BaAgAuTe2 [Pnma] / hybrid DFT (HSE06) / calculated E<sub>gap</sub> 1.11 eV
La2Al3I12Br3 [R3] / DFT (r2SCAN) / calculated E<sub>gap</sub> 2.71 eV
cubic thallium(I) iodide [Pm-3m] / HSE06+D3 / calculated E<sub>gap</sub> 2.03 eV [expt.: TlI (Cmcm): band gap 2.8 eV]
Sr<sub>2</sub>CoH<sub>5</sub> [P4/nmm] / DD-r²SCANH with spin-orbit coupling / calculated E<sub>gap</sub> 1.07 eV
Cs<sub>5</sub>Fe<sub>2</sub>(N<sub>3</sub>)F<sub>10</sub> [C2/m] / r²SCAN+U / calculated E<sub>gap</sub> 3.36 eV
K3Mn2P2F [R-3m] / DFT (r2SCAN) / calculated E<sub>gap</sub> 0.61 eV
Cs<sub>4</sub>SnF<sub>6</sub> [C2] / hybrid DFT (HSE06) / calculated E<sub>gap</sub> 5.24 eV
Sr<sub>7</sub>Co<sub>2</sub>O<sub>10</sub> [Immm] / DFT (r2SCAN) / calculated E<sub>gap</sub> 0.31 eV
LiGeI<sub>3</sub> [R3m] / r²SCAN+D4 / calculated E<sub>gap</sub> 2.01 eV
BaCu<sub>2</sub>ZrSe<sub>4</sub> [C2/m] / DD-r²SCANH with spin-orbit coupling / calculated E<sub>gap</sub> 0.64 eV
Ba2CoAs2 [C2/m] / DFT (r2SCAN) / calculated E<sub>gap</sub> 0.07 eV
Na<sub>2</sub>La<sub>3</sub>O(BO<sub>3</sub>)<sub>3</sub> [Cm] / hybrid DFT (HSE06) / calculated E<sub>gap</sub> 5.12 eV
KMnCl3 [R-3c] / r²SCAN+U / calculated E<sub>gap</sub> 4.63 eV
ErHTe [P63/mmc] / DFT (PBE) (remark: 4f levels left out) / calculated E<sub>gap</sub> 1.73 eV
KFe2F6 [P4/nmm] / r²SCAN+U / calculated E<sub>gap</sub> 1.06 eV
Rb<sub>4</sub>SnSeCl<sub>4</sub> [P2<sub>1</sub>/m] / hybrid DFT (HSE06) / calculated E<sub>gap</sub> 2.44 eV